Computed values

- BN (P63mc), wurtzite structure, in shear on (0001) along [2-1-10], other stresses relaxed: DFT (r2SCAN) ρv² of the slowest elastic wave under 28% shear strain 23.7 GPa
- tetragonal iridium dioxide (P4_2/mnm), rutile-type structure, shear on (010) along [001], other stresses relaxed: DFT (PBEsol) (remark: not checked against measurements; another distortion may set in much earlier) engineering shear strain at peak shear stress 38.5 %
- amorphous In-Ga-Zn oxide (In:Ga:Zn = 1:1:4), Ga atom (bonded to 4 O at 1.81 to 1.89 Å) (the higher in coupling of 2 such), defect-free, quenched sample 5: LAK on r²SCAN geometries (remark: such values missed their lab check; a learned potential made the glass) gallium-71 quadrupolar coupling C_Q 11.8 MHz
- alpha-Al2O3 (R-3c), C on O's site next to Y on Al's site, charge 0, spin 1, about C1 symmetry, nucleus: Y with 5 O at 2.06 to 2.33 Å and 1 C at 2.35 Å, part of the defect, 2.35 Å from the atom with the most spin: DD-PBE0 on HSE06 geometries (remark: the isotropic part lacks core polarization) ⁸⁹Y isotropic hyperfine coupling constant -32.2 MHz, axial component b of the ⁸⁹Y hyperfine tensor (where A∥ = a + 2b) -4.94 MHz
- α-cristobalite SiO2(101) surface with 4.9 single silanol groups per nm², Cl atom (in Cl3HW; bonded to W; Cl-W 2.27 Å) of the adsorbed product of the step O-WCl4* + AlHMe2 → O-WHCl3* + AlMe2Cl (earlier: WCl5 binds at O-H and loses Cl as HCl), coverage 0.61 × 10¹⁴ cm⁻²: r²SCAN on r²SCAN+rVV10 geometries (remark: the product may have lower forms) net Bader charge of the chlorine atom in the ground state -0.47 e
- reaction Hf(N(CH3)2)Cp(NH)* → Hf(N(CH3)2)CpN* + H* on Hf/N-terminated HfN(100): RPBE//rev-vdW-DF2 (remark: this method puts whole depositions too far uphill) ΔrE for separately adsorbed species 0.30 eV
- a shorted capacitor of wurtzite ZnO (0001) between WSi2(110) electrodes, 8 cation planes thick, tetragonal WSi2 strained to fit the film, abrupt single-domain model: r²SCAN+rVV10 (remark: not checked against measurements; the electrode is strained by up to 5.8%; carriers spilled into the film in r2SCAN+rVV10, so barriers and fields reflect a pinned band edge, not the interface) out-of-plane polarization ratio P_mid-film/P_bulk 104 %
- non-crystalline In-Ga oxide of metal composition In:Ga = 1:1, hydroxyl's H at an O vacancy holding two H (charge +2): HSE06 on r²SCAN geometries (remark: such values missed their lab check, which had only other elements; a learned potential made the glass; some sites aren't minima in HSE06) ²H nuclear quadrupole coupling constant C_Q (mean absolute value, 8 sites) 0.242 MHz, lowest absolute value of C_Q(²H) across 8 sites 0.191 MHz, largest absolute ²H quadrupole coupling constant C_Q among 8 sites 0.284 MHz, 1σ variation over 8 sites in the unsigned ²H NMR quadrupolar coupling C_Q 0.034 MHz
- 2% biaxially compressed free-standing ML 2H-MoS2 containing one Ti_Mo defect: r²SCAN+rVV10 with spin–orbit coupling (remark: such values missed their lab check) trap level Et − Ev (-/2-) 1.59 eV, trap depth Ec − Et (-/2-) 0.34 eV, (-1/-2) charge transition level relative to the vacuum level -4.44 eV
- initially clean Si(100)-p(2×2) (asymmetric dimers) with 1.7 HBr/nm² added, recoil ejection of SiBr from the surface, single trajectory, recoil energy 18.89 eV, whole SiBr group kicked along the outward surface normal, 3 Si–Si bonds to the surface, group's Si atom 2.08 Å below the topmost atom, 1.18 nm² cell, 0 K: r²SCAN molecular dynamics attractive force drawing SiBr back to the surface after 9.06 fs 3.36 eV/Å, attractive force drawing SiBr back to the surface after 18.48 fs 4.48 eV/Å, attractive force drawing SiBr back to the surface after 28.14 fs 3.77 eV/Å, attractive force drawing SiBr back to the surface after 38.13 fs 2.01 eV/Å, attractive force drawing SiBr back to the surface after 50.23 fs 1.77 eV/Å, attractive force drawing SiBr back to the surface after 61.07 fs 1.81 eV/Å
- monoclinic hafnium dioxide (P2_1/c), S-for-O substitution neighboring a Sn-for-Hf substitution, 0 charge state, on the oxygen site with 3 hafnium neighbors between 2.04 and 2.14 Å: DFT (r2SCAN) (remark: such values missed their lab check) O 1s EB(defective) − EB(pristine) in the initial-state picture for an atom 3.3 Å from the defect centre 0.07 eV, O 1s EB(defective) − EB(pristine) in the initial-state picture for an atom 3.4 Å from the defect centre -0.06 eV, O 1s EB(defective) − EB(pristine) in the initial-state picture for an atom 3.6 Å from the defect centre -0.12 eV, initial-state O 1s core-level shift (CLS) in binding energy vs. pristine bulk, mean over 2 atoms 3.8 Å from the defect centre -0.02 eV, O 1s EB(defective) − EB(pristine) in the initial-state picture for an atom 4.8 Å from the defect centre -0.17 eV, O 1s EB(defective) − EB(pristine) in the initial-state picture for an atom 4.9 Å from the defect centre 0.19 eV
- hydroxylated anatase TiO2(001) surface (4.7 terminal OH/nm²), surface Ti atom (bonded to 5 O, and to Br of the adsorbate; 1.6 Å below the adsorbate-free surface's top heavy atom; one of 4 alike) beside intact adsorbed HfBr4, coverage 0.78 × 10¹⁴ cm⁻²: PBEsol ΔSCF on r²SCAN+rVV10 geometries (remark: its lab check passed, but had no case like this; the real surface's full reconstruction is left out; less sure, as electrons probably drifted into a level that the hole pulls down; less sure for a transition metal in a compound) Ti 2p3/2 CLS relative to the substrate component -0.47 eV
- inward transport of atomic phosphorus at the silicon-terminated (112) facet of WSi2 in its tetragonal form, 1.2 × 10¹⁴ P atoms/cm², migration from the most favorable site no deeper than 2.15 Å to the most favorable one 2.15–4.3 Å deep: rev-vdW-DF2 (remark: not checked against measurements; a host atom moved far off its site; metastable, as a structure with a displaced host atom lies over 1 eV lower; the saddle leads to a state with a displaced host atom; not the effective barrier, as the route passes a lower minimum that would trap the atom) ETS − EIS without zero-point energy 1.99 eV
- (2×2)-O/Ru(0001), 0.25 ML in hcp hollow sites, band of the Pt-C stretch of CH bonded to two C and Pt (mixed with the skeletal bend at CH bonded to two C and Pt; one mode per cell) at the reacting site after the step Pt(MeCp)Me3 → C9H15Pt* + H* (Pt(MeCp)Me3 dissociates at a C-H bond of the ring's methyl), lateral cell size 1.0 nm²: DFT (PBEsol) (remark: the product may have lower forms) mean bond distance of the stretching bonds 2.299 Å
- pristine GaP(110), reaction AsH2C(CH3)3(g) → AsHC(CH3)3* + H* (dissociative adsorption; AsHC(CH3)3 goes to the Ga atom and H to the P atom) at two bonded surface atoms (bare Ga and bare P), periodic cell with a 1.25 nm² cross section: r²SCAN+rVV10 (remark: its k-points omit Γ, so the gap may be too wide) vacuum-referenced highest occupied level of the unreacted slab -5.79 eV, lowest unoccupied eigenvalue of the slab prior to the step (E_vac = 0) -3.92 eV
- orthorhombic rhodium monosilicide (Pnma), vacancy-mediated In diffusion, substitutional on the Si site, paired with a Si vacancy, b < a < c setting: RPBE on r²SCAN geometries (remark: the same calculation in r2SCAN missed its lab check) activation energy for diffusion with a frozen-in vacancy concentration 0.87 eV
- Ni-site Mo at the coincidence interface of NiAl(110) on O-terminated α-quartz SiO2(0001), 1.74 nm² of interface per solute atom, surface cell ratio 15:8, relative rotation 30°, residual SiO2 strain 2.9% / 0.8%: DFT (PBEsol) (remark: the same calculation in r2SCAN missed its lab check; an idealized interface, with no sites tried inside the SiO2; the partner has distorted; the conductor would break within itself first; the fracture surfaces are metastable; the bare oxygen-rich face may have a lower form) change in Griffith work of interfacial separation per solute atom (Rice-Wang, negative if embrittling), solute on the NiAl fracture surface 0.13 eV
- bare Ge(100), with buckled dimers (p(2×2)), surface Ge atom (bonded to 3 Ge, and to N of the adsorbate; 0.5 Å below the adsorbate-free surface's top heavy atom; one of 3 alike) beside the adsorbed product of the step Sn(NMe2)4 → Sn(NMe2)3* + NMe2*, coverage 0.78 per nm²: HSE06 ΔSCF on r²SCAN+rVV10 geometries (remark: its lab check passed, but had no case like this; a 3p hole stands in for the 3d one; the product may have lower forms) BE(Ge 3d5/2) relative to E_vac of the surface prior to adsorption (single-line experimental calibration) 34.23 eV, Ge 3d5/2 CLS relative to the substrate component 0.41 eV
- initially bare (100) surface of MgO after O→S exchange of 2.8 per nm², reaction O(surface) + H2S(g) → S(surface) + H2O(g), lateral cell area of 1.41 nm²: RPBE//r²SCAN+rVV10 (remark: not checked against measurements) coverage-averaged reaction energy, 0 → this coverage 0.40 eV, mean reaction energy between 0.7 nm⁻² and this coverage 0.45 eV
- (0001) face of beta-Si3N4 carrying 6.0 NH2 and 6.0 NH groups per square nanometer, etch step (*N)SiF3 + H(g) → *N• + SiHF3(g) (H• breaking the last Si-N back bond, from the Si side; once the site has reacted with 2 HF), periodic slab with a lateral area of 1.50 nm²: r²SCAN+rVV10 (remark: this method missed its lab check on barriers; a lower path may exist; any barrier to the etchant's arrival is left out; semilocal DFT tends to lower or remove radicals' barriers; the saddle covers only a later part of the step; the saddle covers only part of the step) E(TS) − E(adsorbed products) 0.27 eV
- wurtzite AlN (P63mc), Na on Al's site, charge +2, spin 1, about C3v symmetry, nucleus: N with 3 Al at 1.89 to 1.92 Å and 1 Na at 2.21 Å, with the most spin, mean of 3 alike: hybrid DFT (HSE06) (remark: the ground state is unsure; may be spin-contaminated) ¹⁴N isotropic hyperfine coupling constant 9.78 MHz, dipolar hyperfine coupling T of ¹⁴N (A∥ = A_iso + 2T) 18.1 MHz, ¹⁴N NQCC 5.68 MHz, EFG asymmetry parameter η 0.01, N↑ − N↓ in the atom's Voronoi cell 0.774 electrons, site-projected net spin of s character (PAW sphere) 0.017 electrons
- anatase TiO2:Mg,Sb (4 Mg and 8 Sb at Ti sites, 12-formula-unit cell), lowest-energy configuration found, zero stress, space group Cm, ideal anatase axes with a ≤ b: DFT (LDA) (remark: the same calculation in PBEsol on the r2SCAN+rVV10 structure missed its lab check) ion-clamped dielectric constant in the a direction 3.86, b-axis optical permittivity 3.94, cc component of the high-frequency dielectric tensor ε∞ 3.95
- bare Co(0001) following chlorine adsorption, 1.6 × 10¹⁴ cm⁻² Cl added, lateral cell area of 0.63 nm²: rev-vdW-DF2//r²SCAN+rVV10 (remark: r2SCAN+rVV10 missed its lab check on level shifts) electron work function 5.19 eV, Φ(modified) − Φ(unmodified) -0.04 eV
- orthorhombic Hf0.5Zr0.5O2 thin film between (111)-oriented TiN electrodes, interstitial H (1.8 Å into the orthorhombic Hf0.5Zr0.5O2 from the electrode's outer plane that the polarization points towards; nearest its centre are H at 0.0 Å, Ti at 1.8 Å and Zr at 2.0 Å) in a stack: PBEsol on r²SCAN geometries (remark: atoms' shifts narrowly missed their lab check; one small model of the interface; the stack's own moments are left out) initial-state O 1s BE shift due to the defect for the atom with the lower of 2 distinct values 3.0 Å from its center -0.59 eV, initial-state contribution to the defect-induced O 1s binding-energy shift ΔEB of an individual atom 3.0 Å from the defect center (algebraically higher of 2 distinct shifts at that distance) 0.00 eV, defect-induced initial-state Ti 2p core-level shift for one atom 3.1 Å from the defect center 0.12 eV, defect-induced initial-state N 1s core-level shift for one atom 3.1 Å from the defect center 0.00 eV, defect-induced initial-state Ti 2p core-level shift for one atom 3.3 Å from the defect center -0.39 eV, defect-induced initial-state Hf 4f core-level shift for one atom 3.4 Å from the defect center -0.11 eV